Computed values

Compound	Symmetry	System	Method	Remark	Result
single O$_{2}$ molecule in an interstitial position in amorphous 1:1 Ga-Zn oxide	-	at a site beside a void where it rests at charge 0 as a triplet O2 molecule, with O bonded to no metal, and O bonded to no metal	HSE06 (relaxed in HSE06)	a learned potential made the glass; not checked against measurements, and a related check on crystals missed; one site in one model	(-2/0) CTL below the CBM 0.99 eV; (-1/0) CTL below the CBM 1.08 eV; (-2/-1) CTL below the CBM 0.90 eV
oxygen atom at a regular site near the amorphous HfO$_{2}$/amorphous InGa$_{3}$Zn$_{2}$O$_{8}$ interface	-	0.1 Å into the amorphous HfO2 from interface 2, total charge +1, reaction: O-H → H on another O, sought towards the channel's middle	HSE06	one path at one site in one model; not checked against measurements	forward energy barrier 0.08 eV; reverse activation energy 0.57 eV; reaction energy -0.49 eV
single gas-phase pair of neutral Li and V atoms	-	lowest electronic state found, the interaction energy over the bare nuclei's repulsion	scalar-relativistic r2SCAN	not checked against measurements	Coulomb screening factor for atoms 0.07 Å apart 0.619; Coulomb screening factor for atoms 0.1 Å apart 0.523; Coulomb screening factor for atoms 0.125 Å apart 0.461; Coulomb screening factor for atoms 0.15 Å apart 0.411; Coulomb screening factor for atoms 0.2 Å apart 0.330; Coulomb screening factor for atoms 0.25 Å apart 0.264
amorphous multicomponent oxide with In, Ga and Zn cations in a mole ratio of 4:2:3	-	In atom (bonded to 6 O at 2.11 to 2.37 Å), defect-free, quenched sample 3	LAK on r2SCAN geometries	such values missed their lab check, which had only other elements; a learned potential made the glass	C_Q(¹¹⁵In) -157 MHz
amorphous SiO$_{2}$ surface with an OH density of 4.1 nm⁻²	-	MoO2Cl2 adsorbed on a full inhibitor layer of HCOOH (bound by HCOOH + OH* → CHO2* + H2O; 4.1 per nm²), 1.45 nm² cell, gas at 10 Pa	transition-state theory on rev-vdW-DF2//r2SCAN+rVV10	not checked against measurements; one patch of a glass that a learned potential made; the slab has a lower form; with estimated vibrations	log10 of the fractional coverage of physisorbed or chemisorbed intact molecules in equilibrium with the gas at 400 °C, not counting reactions -7.8
GaSb	F-43m	Cd on Ga's site at the intrinsic stacking fault on (111), charge -1	HSE06 on r2SCAN geometries	not checked against measurements	dopant segregation energy at the site closest to the fault plane, taken from the side of the polar fault with the lower dopant energy, negative values meaning segregation is favored -0.012 eV
dimerized Si(100) (2×1) with one Si-H bond on every dimer atom vs. a-SiO$_{2}$ with [OH] = 4.1 nm⁻²	-	initial uptake of bis(cyclopentadienyl)dimethylhafnium with no inhibitor, precursor at 10 Pa	transition-state theory on rev-vdW-DF2//r2SCAN+rVV10 (no better than guessing on published processes)	this method missed its lab check on sticking probabilities; first steps on ideal surfaces, not a film's selectivity; one patch of a glass that a learned potential made; the slab has a lower form; this approach missed its lab check on selectivity	log₁₀[r$_{uptake}$(H-terminated Si)/r$_{uptake}$(SiO$_{2}$)] at 150 °C -11.9; log₁₀[r$_{uptake}$(H-terminated Si)/r$_{uptake}$(SiO$_{2}$)] at 250 °C -10.8; log₁₀[r$_{uptake}$(H-terminated Si)/r$_{uptake}$(SiO$_{2}$)] at 350 °C -9.7
monoclinic hafnium dioxide	-	Fe interstitial defect, charge +3, 3 unpaired electrons	r2SCAN	-	Fe–O distance to the 2 nearest O neighbors 1.81 Å; radial force constant k$_{r}$ between Fe and each of its 2 nearest O neighbours 13.8 eV/Å²; iron–oxygen separation for the 3rd to 4th closest neighbouring oxygen atoms 1.86 Å; spring constant for stretching between iron and the 3rd to 4th closest oxygen atoms 11.9 eV/Å²; Fe–Hf distance to the 2 nearest Hf neighbors 2.56 Å; radial force constant k$_{r}$ between Fe and each of its 2 nearest Hf neighbours 8.6 eV/Å²
bare W(110)	-	ordered monolayer of the phosphonic acid C12H27O3P (R-PO(OH)2 → RPO3* + H2, R = dodecyl), 4.04 molecules per nm², 2 per cell	rev-vdW-DF2	this kind of calculation missed its lab check; such changes were mostly too negative	ΔWF upon coating -1.71 eV
gas-phase dissociative ionization e⁻ + SiMe3(OiPr) → SiMe3⁺ + OiPr + 2 e⁻	-	-	r2SCAN-D4//ωB97X-D3(BJ)	not checked against measurements	thermochemical threshold at 0 K 11.08 eV
α-Al$_{2}$O$_{3}$(0001) hydroxylated to 15.3 bridge-bonded OH per nm²	-	ordered monolayer of the aminosilane C16H21NSi (O-H* + R-SiMe2(NMe2) → O-SiMe2R* + HNMe2, R = biphenyl-4-yl), 3.41 molecules per nm², 2 per cell	optB88-vdW on rev-vdW-DF2 geometries	this kind of calculation missed its lab check; such changes were mostly too negative; includes a rearrangement of the surface	ΔWF upon coating (vacuum-level offset, band bending not included) 0.71 eV
gaseous Mo(iPr)F5	-	name: pentafluoro(isopropyl)molybdenum	ωB97M-V//ωB97X-D3(BJ)	-	C 2p contribution to the hole orbital after ionisation without geometry relaxation 39 %; Mo 4d contribution to the hole orbital after ionisation without geometry relaxation 27 %; F 2p contribution to the hole orbital after ionisation without geometry relaxation 16 %; H 1s contribution to the hole orbital after ionisation without geometry relaxation 13 %; rms radius of the hole orbital for vertical ionization 1.9 Å
elemental silicon (Si)	-	complex formed by substitutional Bi and substitutional Sb, charge 0, atom: Si with 3 Si at 2.33 to 2.35 Å and 1 Sb at 2.52 Å, 2.5 Å from the defect	HSE06 ΔSCF on r2SCAN geometries	such values missed their lab check; one k-point can split like atoms by about 0.3 eV; the frozen core may make Si's shifts 10 to 20% too large	ΔBE(Si 2p) vs. defect-free bulk 0.06 eV
amorphous In-Ga-Zn oxide (In:Ga:Zn = 1:1:4)	-	Zn atom (bonded to 4 O; 3.88 Å from the defect) at an O vacancy holding one H (charge +1; as H on metal; the missing O was bonded to 1 In and 3 Zn; nearest metals Zn at 1.9 Å, Zn at 1.9 Å, Zn at 1.9 Å, In at 2.4 Å and Zn at 3.4 Å)	r2SCAN	such values missed their lab check; a learned potential made the glass	C_Q(⁶⁷Zn) 18.4 MHz; EFG asymmetry parameter η 0.55
reaction of adsorbed CoCl with adsorbed H to give adsorbed Co and adsorbed HCl on Al/Co-terminated CoAl(110)	-	-	optB88-vdW//rev-vdW-DF2	this method puts whole depositions too far uphill; the program warned about an electronic state	reaction energy E$_{rxn}$, non-interacting separate adsorbates 1.97 eV
copper dialuminide (CuAl$_{2}$)	No. 140	suspended 0.43 nm diameter [100]-oriented nanowire, 6 atoms per repeat, as Al4Cu2, 300 K, current along the wire	PBEsol on rescaled r2SCAN geometries	not checked against measurements; partly reconstructed from the ideal cut	ballistic conductance 2.04 G₀; area-specific ballistic conductance G$_{bal}$/A 1.10 ×10¹⁵ S/m²; ratio of ballistic conductance per cross-sectional area to that of the bulk 1.15; electrical conductivity normalized to the bulk value for the same constant relaxation time 0.931